First-principles data

1. MgZn7Se8 [F-43m], W on Zn's site, an ordered alloy, on the 4b site with 4 Se neighbours at a mean 2.47 Å: DD-RSH-CAM E_ZPL (electron capture, initial charge +2) 1.70 eV, reorganisation energy λ for electron capture by a centre of charge +2 0.40 eV, avg. phonon energy (e⁻ capture at q = +2) 23 meV, lower limit on the Huang–Rhys factor for electron capture by a center of charge +2 17.2, classical CC-diagram barrier to nonradiative electron trapping by a defect of charge +2 1.07 eV, vertical emission energy for radiative electron capture by the +2 state 1.30 eV
2. 2H-molybdenum ditelluride, iodine-for-tellurium substitution: DD-RSH-CAM (remark: this method missed its lab check on levels) 0–0 transition energy for hole capture starting from charge state 0 0.72 eV, Franck-Condon shift dFC for capture of a hole by a center of charge 0 0.17 eV, mean energy of the phonons coupled to hole capture by a centre of charge 0 21 meV, lower bound on the Huang–Rhys factor S for hole capture in charge state 0 8.1, classical activation energy for non-radiative capture of a hole by the defect with charge 0 0.44 eV, luminescence band maximum for radiative capture of a hole by the defect with charge 0 0.55 eV
3. In3AlAs4 [P-43m], potassium-for-aluminum substitution, chemically ordered alloy: DD-RSH-CAM (remark: a charge may not be stable) E_ZPL (electron capture, initial charge 0) 0.61 eV, reorganisation energy λ for electron capture by a centre of charge 0 0.25 eV, avg. phonon energy (e⁻ capture at q = 0) 11 meV, lower limit on the Huang–Rhys factor for electron capture by a center of charge 0 21.9, classical CC-diagram barrier to nonradiative electron trapping by a defect of charge 0 0.13 eV, vertical emission energy for radiative electron capture by the 0 state 0.36 eV
4. luzonite Ga3AlAs4 [P-43m], Re on Al's site, an ordered alloy: DD-RSH-CAM E_ZPL (electron capture, initial charge +1) 1.48 eV, reorganisation energy λ for electron capture by a centre of charge +1 0.09 eV, vertical emission energy for radiative electron capture by the +1 state 1.39 eV, 300 K emission peak width (FWHM) for capture of a CBM electron by the +1 charge state 0.16 eV